Formula & Theory & Remark & Result \\
\hline
a single Ru adatom on Cu(100) with Ir in a quarter of its top layer & DFT-PBEsol & not checked against measurements; the adatom is metastable, as it's lower once it enters or rearranges the surface; the added element's arrangement is assumed & lowest hopping diffusion barrier 1.117 eV; exchange diffusion barrier with a surface atom 0.504 eV \\
adsorbed W monomer on S-modified Ru(0001) (¼ ML S) & r²SCAN+rVV10 & not checked against measurements; the added element's arrangement is assumed & lowest hopping diffusion barrier 1.034 eV \\
a single Mo adatom on W(110) with Ru in a quarter of its top layer & RPBE & not checked against measurements; the added element's arrangement is assumed & lowest hopping diffusion barrier 0.958 eV \\